DFT results

HSE06 on r2SCAN geometries predicts that an In atom (bonded to 6 O; 3.24 Å from the defect) at an O vacancy holding one H (charge +1; as H on metal; the missing O was bonded to 2 In and 1 Ga; nearest metals In at 1.9 Å, Ga at 2.0 Å, In at 2.5 Å, In at 3.4 Å and In at 3.4 Å) in amorphous ternary oxide containing indium and gallium in a mole ratio of 2 to 1 (remark: such values missed their lab check, which had only other elements; a learned potential made the glass) has a C_Q(¹¹⁵In) of -59 MHz.
HSE06 on r2SCAN geometries gives an O atom (bonded to 2 Ga; 3.16 Å from the defect) at interstitial H (charge +1; as a hydroxyl; nearest metals Ga at 2.4 Å, Ga at 2.5 Å, Ga at 2.6 Å, Ga at 2.8 Å and Ga at 3.1 Å) in amorphous ternary oxide containing indium and gallium in a mole ratio of 1 to 5 (remark: such values missed their lab check; a learned potential made the glass; includes a lasting rearrangement of the glass; the sign means little, as η is near 1) a C_Q(¹⁷O) of -5.55 MHz.
DD-PBE0 on HSE06 geometries gives the calcium-arsenic pair (Ca$_{\mathrm{Ga}}$–As$_{\mathrm{N}}$) in α-GaN (charge +2, spin 1/2, about C1 symmetry, nucleus: Ga with 3 N at 1.90 to 1.94 Å and 1 As at 2.38 Å, 2.38 Å from the atom with the most spin) a ⁶⁹Ga quadrupole coupling constant of 33.0 MHz and a Voronoi spin population of the atom of 0.042 electrons.
HSE06 ΔSCF on r2SCAN geometries predicts that a Zn atom (with a share of the trapped electrons; neighbours O at 1.97, 2.01 and 2.43 Å; nearest metal Zn at 2.43 Å; 1.48 Å from the defect) at an O vacancy (charge 0; the missing O was bonded to 1 In and 3 Zn; nearest metals Zn at 1.5 Å, Zn at 1.7 Å, Zn at 1.8 Å, In at 2.8 Å and In at 2.9 Å) in amorphous In-Zn oxide (In:Zn = 1:2) (remark: not checked against measurements; a learned potential made the glass) has a Zn 2p chemical shift in binding energy, referenced to the average of all Zn sites in the defect-free film of 0.62 eV.
r2SCAN+rVV10 predicts that pyridine adsorbed on Ge(111), with one H on each top Ge atom (coverage 0.80 per nm², intact) (remark: not checked against measurements) has a ΔE$_{ads}$ (negative means binding) of -0.30 eV.
r2SCAN meta-GGA predicts that an O atom (bonded to 2 In and 2 Ga; 2.82 Å from the defect) at an O vacancy (charge 0; the missing O was bonded to 1 In and 3 Ga; nearest metals Ga at 1.4 Å, In at 2.0 Å, Ga at 2.3 Å, Ga at 2.6 Å and Ga at 3.5 Å) in amorphous mixed oxide of indium, gallium and zinc in the atomic proportions 1:2:1 (remark: not checked against measurements; a learned potential made the glass; with the core hole its sign may differ) has an O 1s BE shift (initial state only) vs. mean O BE of the defect-free film of -0.01 eV and an initial-state O 1s core-level shift (CLS) from the same atom's binding energy in the pristine structure of -0.07 eV.
r2SCAN+rVV10 predicts that the reaction Si-O + H2S → Si-SH + H-O of one molecule with one Si-O bond in OSG network (SiCOH) of composition Si$_{30}$C$_{10}$O$_{55}$H$_{30}$ with a third as many CH3 groups as silicon atoms (at one 1.63 Å bond picked for a low product, with the attacked Si bonded to 3 O and 1 C, and the leaving O to 2 Si at an angle of 151° to the bond, with the molecule beside it, before it reacts) (remark: the glass is a bond-switching model) has a Bader charge on Si at the site of attack of 3.14 e, a q$_{Bader}$(leaving O) of -1.65 e, a Bader effective charge of the S atom originating from the molecule of 0.05 e and a Bader charge on the transferred H atom of 0.01 e.
r2SCAN meta-GGA gives a Zn atom (bonded to 4 O; to 5 O without the defect; 2.31 Å from the defect) at an O vacancy (charge +2; the missing O was bonded to 2 In, 1 Ga and 1 Zn; nearest metals In at 2.1 Å, Zn at 2.3 Å, Ga at 2.5 Å, In at 2.7 Å and In at 3.4 Å) in amorphous mixed oxide of indium, gallium and zinc in the atomic proportions 4:2:3 (remark: not checked against measurements; a learned potential made the glass; without the cell's charged background, about 0.2 eV higher per unit of positive charge; with the core hole its sign may differ) a Zn 1s BE shift (initial state only) vs. mean Zn BE of the defect-free film of 0.49 eV and an initial-state Zn 1s core-level shift (CLS) from the same atom's binding energy in the pristine structure of 0.48 eV.